Sr<sub>2</sub>Ag<sub>3</sub>In<sub>6</sub>(10-10) surface (P-62m, #189), d<sub>slab</sub> = 21.9 Å; AM05 (remark: doubtful: it includes the strain energy of another functional's geometry); surface energy γ: 0.73 J/m^2
La<sub>2</sub>Al<sub>2</sub>Ge(100) surface (Cmcm, #63), d<sub>slab</sub> = 6.1 Å; rMS-RPBEl (remark: doubtful: it includes the strain energy of another functional's geometry); surface energy γ: 0.97 J/m^2
Pt<sub>2</sub>Ni(001) surface (I4<sub>1</sub>/amd, #141), d<sub>slab</sub> = 17.1 Å; r2SCAN; surface energy γ: 2.40 J/m^2
Ga3AlN2P2 (R3m), (11-20) surface, 8.8 Å film; r2SCAN; surface energy γ: 0.54 J/m^2
YCoSb<sub>2</sub>(100) surface (P4/nmm, #129), d<sub>slab</sub> = 8.5 Å; MACE-MPA-0 (machine-learned potential); surface energy γ: 0.74 J/m^2
W<sub>2</sub>MoVO<sub>8</sub>(010) surface (Cmmm, #65), d<sub>slab</sub> = 10.2 Å; r2SCAN (remark: doubtful); surface energy γ: 1.14 J/m^2
TiNi<sub>4</sub>(110) surface (I4/m, #87), d<sub>slab</sub> = 7.9 Å; MEAM (force field); surface energy γ: 2.13 J/m^2
NbCo<sub>2</sub>(10-10) surface (P6<sub>3</sub>/mmc, #194), d<sub>slab</sub> = 8.2 Å; HSE06 (remark: doubtful: it includes the strain energy of another functional's geometry); surface energy γ: 2.54 J/m^2
NiAu2Zn3 (P4/mmm), (110) surface, 8.5 Å film; LDA (remark: doubtful: it includes the strain energy of another functional's geometry); surface energy γ: 1.85 J/m^2
Fr<sub>2</sub>Ni<sub>3</sub>S<sub>4</sub>(110) surface (Fmmm, #69), d<sub>slab</sub> = 5.1 Å; r²SCAN+rVV10 (remark: doubtful: it includes the strain energy of another functional's geometry); surface energy γ: 0.76 J/m^2
ScRuPtSn(100) surface (I-4m2, #119), d<sub>slab</sub> = 10.7 Å; PBEsol; surface energy γ: 1.77 J/m^2
Zr<sub>4</sub>PdAu(110) surface (P4/mmm, #123), d<sub>slab</sub> = 7.0 Å; HSE06 (remark: doubtful: it includes the strain energy of another functional's geometry); surface energy γ: 1.89 J/m^2
NbCu<sub>2</sub>(10-10) surface (P6<sub>3</sub>/mmc, #194), d<sub>slab</sub> = 12.5 Å; BEEF-vdW (remark: doubtful: it includes the strain energy of another functional's geometry); surface energy γ: 1.86 J/m^2
BaRhPtIn<sub>2</sub>(100) surface (P4/nmm, #129), d<sub>slab</sub> = 7.0 Å; optB88-vdW (remark: doubtful: it includes the strain energy of another functional's geometry); surface energy γ: 1.00 J/m^2
Au<sub>8</sub>Ga<sub>2</sub>Sb(110) surface (C2/m, #12), d<sub>slab</sub> = 7.5 Å; r2SCAN (remark: doubtful: it includes the strain energy of another functional's geometry); surface energy γ: 0.52 J/m^2
Co<sub>3</sub>PdNi<sub>2</sub>(110) surface (P4/mmm, #123), d<sub>slab</sub> = 5.3 Å; PET-OMat-S (machine-learned potential); surface energy γ: 2.15 J/m^2